First-principles data

Crystal & Symmetry & System & Functional & Remark & Result \\
\hline
rhombohedral LaCuO$_{3}$ & - & [11$\bar{2}$0] axis strained uniaxially by -1.2% & HSE06 & doubtful: the cells may differ in a second way, such as a distortion that only some of them made, so their differences needn't come from the stated change & computed lowest direct bandgap 0.607 eV; ΔE vs. the undeformed cell -34.02 meV atom⁻¹; σ$_{uniaxial}$ (tensile > 0) -5.622 GPa \\
Rb$_{3}$P & P6$_{3}$/mmc & - & BLYP & - & elastic tensor component C$_{33}$ 29.38 GPa; elastic tensor component C$_{44}$ 4.21 GPa; Poisson's ratio (Voigt–Reuss–Hill average) 0.363; isotropic aggregate V$_{P}$ 2.499 km s⁻¹; v$_{t}$ (polycrystal) 1.160 km s⁻¹; Debye temperature from elastic constants 109.9 K \\